| formula | space group | case | method | result | expt. |
|---|---|---|---|---|---|
| cubic Sr$_2$ZrSiO$_6$ | No. 225 | - | DD-r²SCANH with spin-orbit coupling | DD-r2SCANH minimum direct gap minus fundamental gap 0.00 eV | - |
| monoclinic Zr$_5$Ir$_3$Au$_7$ | No. 8 | - | r2SCAN | modulus of elasticity in shear 63 GPa; Young's modulus of elasticity 168 GPa | - |
| cubic Ag$_{12}$RuO$_4$(PO$_4$)$_3$ | No. 196 | - | r2SCAN | density 6.49 g/cm3; ΔE vs. competing phases 62 meV per atom; atomisation energy per atom 4.01 eV/atom | - |
| cubic Co$_3$NiSi$_8$ | No. 221 | - | LDA | modulus of elasticity in shear 84 GPa; Young's modulus of elasticity 222 GPa | - |
| tetragonal KLuGa$_2$S$_5$ | No. 115 | - | r²SCAN+rVV10 | net magnetization 0.0 μB/atom | - |
| spinel GaV2O4 | Fd-3m | - | PBEsol | E$_f$ -2.1 eV/atom | - |
| orthorhombic SrCuInS$_3$ | No. 63 | - | r²SCAN+rVV10 | density 4.89 g/cm3; ΔE vs. competing phases 59 meV per atom; atomisation energy per atom 4.18 eV/atom | - |
| hexagonal NaAg$_3$Ge$_2$O$_6$ | No. 182 | gap: HSE06, wavelength: 589, thickness: 500 | an independent-particle absorption spectrum (r²SCAN, shifted to HSE06's gap) | calculated blueshift of the optical absorption onset from the electronic band gap 1.58 eV; refractive index at 589 nm 2.32; optical birefringence at 589 nm 0.056 | - |
| monoclinic Li$_4$Ca$_3$Si$_2$N$_6$ | No. 12 | - | r2SCAN | calculated smallest direct gap 3.23 eV | - |
| Zr2TiSi | P42/n | (100) surface | r2SCAN | E$_{surf}$ 1.9 J/m² | - |
| tetragonal moly disilicide(101) surface | - | - | r2SCAN | work function Φ 5.1 eV | MoSi2 (I4/mmm): work function = 4.73 eV |
| trigonal Al$_{23}$O$_7$ | No. 156 | - | r²SCAN+rVV10 | net magnetization 0.0 μB/atom | - |
| Cd3SSeTe | P6_3mc | - | r²SCAN+rVV10 | density 5.46 g/cm3; ΔE vs. competing phases 34 meV per atom; atomisation energy per atom 2.67 eV/atom | - |
| orthorhombic CsBaH$_3$ | No. 62 | - | r2SCAN | density 3.32 g/cm3; ΔE vs. competing phases 75 meV per atom; atomisation energy per atom 2.36 eV/atom | - |
| rhombohedral CsLa$_2$YTe$_4$ | No. 166 | - | r²SCAN+rVV10 | density 5.74 g/cm3; ΔE vs. competing phases 39 meV per atom; atomisation energy per atom 4.67 eV/atom; electronic density of states at the Fermi level N(E$_F$) 0.40 per eV per atom | - |
| triclinic Ca$_7$MnTaW$_7$O$_{32}$ | No. 1 | - | r²SCAN+U+rVV10 | B$_0$ 84 GPa | - |